InAt3 (C2/m), sheet, 1 layer by r²SCAN+D3(BJ) => electron affinity χ 4.37 eV
tetragonal Cd4OF6 (P42/nmc), Vac(Cd)[0] center, 44-atom host supercell, chemical potentials taken from the elemental phases by vdW-DF (remark: doubtful: it includes the strain energy of another functional's geometry) => energy of formation 7.03 eV
orthorhombic AuBi(010) slab (Fddd), film thickness 9.1 Å by HSE06 (remark: doubtful: it includes the strain energy of another functional's geometry) => surface energy 0.50 J/m2
tetragonal NbNi2(001) slab (I4/mmm), film thickness 11.7 Å by PBEsol => computed E_gap 0.00 eV
tetragonal BaScSi(100) slab (P4/nmm), film thickness 9.5 Å by r²SCAN => electron work function 2.82 eV
LiNbO2 (R3m), (11-20) surface, 10.1 Å film by r²SCAN+D3(BJ) => computed minimum direct band gap 0.538 eV
AmP (Fm-3m), neutral P-on-Am antisite, 32-atom cell by r²SCAN => density of states within about 0.4 eV of the Fermi energy 1.796 states/eV per atom, near-E_F spin polarization 96.34 %, net spin magnetic moment per cell 90 μB, largest local magnetic moment (spin contribution) 5.990 μB
rhombohedral Cr4BiSe8 (R-3m), Vac(Se)[0] center (site 1 of 2), 26-atom host supercell, chemical potentials taken from the elemental phases by r²SCAN => energy of formation 1.07 eV
tetragonal Ni7As2Te (I4/mmm) by r²SCAN => cell parameter a 3.831 Å, unit-cell parameter c 17.78 Å, ρ_calc 8.758 g/cc, mean nearest-neighbour (NN) spacing 2.385 Å, shortest interatomic distance 2.323 Å
Ag3Cu (P4/mmm), (110) surface, 4.0 Å film by PBEsol (remark: doubtful) => electron work function 4.60 eV
tetragonal CoGa4Al (I4/mcm), Pb(Al) center, substitution level 1/4 by r²SCAN => density of states within about 0.4 eV of the Fermi energy 0.328 states/eV per atom
triclinic Fe3PdPtNi2 (P-1) by LDA => density of states within about 0.4 eV of the Fermi energy 1.082 states/eV per atom, near-E_F spin polarization -39.12 %, largest local magnetic moment (spin contribution) 2.758 μB